Calculated properties

| Crystal | Symmetry | Method | Result |
|---|---|---|---|
| C8H30N4O24Sc2 | P-1 | r2SCAN+rVV10 | mean Bader effective charge QB of N 0.88 e; mean Bader effective charge QB of H 0.33 e; mean Bader effective charge QB of Sc 2.18 e; mean Bader effective charge QB of C 0.48 e; mean Bader effective charge QB of O -0.90 e |
| Rb5Tl9 | P-62m | r2SCAN meta-GGA | mean Bader effective charge QB of Rb 0.70 e; mean Bader effective charge QB of Tl -0.39 e |
| AuBa2 | Pbca | r2SCAN meta-GGA | mean Bader effective charge QB of Ba 0.93 e; mean Bader effective charge QB of Au -1.87 e |
| MoSi | P4/nmm | r2SCAN meta-GGA | mean Bader effective charge QB of Mo 0.16 e; mean Bader effective charge QB of Si -0.16 e |